Calculated properties

compound	space group	functional	magnetic moment per atom [μB/atom]
tetragonal Ir6CrHf	P4/mmm	WC	0.06